Calculated properties

Q: What does HSE06 ΔSCF on r2SCAN geometries give for silicon incorporated on the gallium sublattice paired with lithium incorporated on the zinc sublattice in ZnGaInO4 in P2/m (Ga and Zn ordered in rows, charge 0, atom: O with 1 Si at 1.64 Å, 1 Ga at 1.95 Å and 1 Li at 2.19 Å, 1.6 Å from the defect) (remark: such values missed their lab check)?
A: The O 1s BE shift referenced to the same crystallographic site in the pristine host is 0.37 eV and the O 1s core-level binding energy shift relative to the average over O sites in the perfect crystal is 0.64 eV.